DFT results

We ran PBEsol on orthorhombic rubidium sodium lithium hydride RbNaLiH3 (space group Imm2) (remark: doubtful: the cell and its end members may not have kept one structure) and found that its mixing energy relative to RbNa2H3 and RbLi2H3 in the Immm structure is 16.68 meV atom⁻¹.
When monoclinic rubidium sodium lithium hydride Rb2Na3LiH6 (space group C2) is calculated with r2SCAN+D3(BJ) (remark: doubtful: the cell and its end members may not have kept one structure), the mixing energy relative to RbNa2H3 and RbLi2H3 in the Immm structure is 11.12 meV atom⁻¹.